[DFT (LDA)] MoC (F-43m) (remark: doubtful: it includes the strain energy of another functional's geometry): energy relative to the WC type structure = 701.1 meV/atom